diamond cubic elemental silicon, Pt at an interstitial site (Ptᵢ), most stable configuration of each charge state by DD-r2SCAN => relaxation volume (charge +1, Fermi level at the valence band top) 14.9 Å³, relaxation volume (charge +1, Fermi level at the conduction band bottom) 12.1 Å³, slope of the formation energy with tensile biaxial strain in the (001) plane (charge +1, Fermi level at the valence band top, minimum over orientations) -132 meV/%, slope of the formation energy with tensile biaxial strain in the (001) plane (charge +1, Fermi level at the valence band top, maximum over orientations) -84 meV/%, slope of the formation energy with tensile strain under uniaxial stress along [110] (charge +1, Fermi level at the valence band top, minimum over orientations) -70 meV/%, slope of the formation energy with tensile strain under uniaxial stress along [110] (charge +1, Fermi level at the valence band top, maximum over orientations) -19 meV/%
B2 ruthenium monoaluminide, Si-on-Al substitution (SiAl) by GGA-PBEsol (remark: not checked against measurements) => relaxation volume -2.3 Å³, slope of the formation energy with tensile biaxial strain in the (001) plane 32 meV/%, slope of the formation energy with tensile strain under uniaxial stress along [100] 11 meV/%
θ-aluminium oxide, F-N pair (FO–NO), most stable configuration of each charge state by DD-r2SCAN (remark: not checked against measurements) => relaxation volume (charge +1, Fermi level at the valence band top) 4.0 Å³, relaxation volume (charge +1, Fermi level at the conduction band bottom) 11.2 Å³
zinc-blende gallium(III) arsenide, B-on-Ga substitution (BGa), most stable configuration of each charge state by HSE => relaxation volume (charge 0) -22.7 Å³, slope of the formation energy with tensile biaxial strain in the (001) plane (charge 0) 117 meV/%, slope of the formation energy with tensile strain under uniaxial stress along [110] (charge 0) 58 meV/%
zincite (zinc(II) oxide), F-vacancy pair (FO–VZn), most stable configuration of each charge state by DD-r2SCAN (remark: not checked against measurements) => relaxation volume (charge +1, Fermi level at the valence band top) 8.3 Å³, relaxation volume (charge +1, Fermi level at the conduction band bottom) 10.8 Å³, slope of the formation energy with tensile biaxial strain in the (001) plane (charge +1, Fermi level at the valence band top) -112 meV/%, slope of the formation energy with tensile strain under uniaxial stress along [100] (charge +1, Fermi level at the valence band top, minimum over orientations) -34 meV/%, slope of the formation energy with tensile strain under uniaxial stress along [100] (charge +1, Fermi level at the valence band top, maximum over orientations) -24 meV/%
fluorite-type nickel disilicide, vanadium-on-Ni substitution by RPBE (remark: not checked against measurements) => relaxation volume 3.7 Å³, local moment on the solute 0.8 μB, change in the total moment from the defect 1.2 μB, slope of the formation energy with tensile biaxial strain in the (001) plane -18 meV/%, slope of the formation energy with tensile strain under uniaxial stress along [100] -5 meV/%
titanium monosilicide in Pnma, Ni-on-Ti substitution (NiTi) by r²SCAN => relaxation volume (192-site supercell) -3.5 Å³, distance from the defect atom to the nearest Si atom 2.41 Å, displacement of the Ni defect atom from the center of its site 0.18 Å, Bader charge of the Ni defect atom -0.10 e
cubic calcium difluoride, La-on-Ca substitution (LaCa), most stable configuration of each charge state by r²SCAN (remark: not checked against measurements) => relaxation volume (charge 0) 13.3 Å³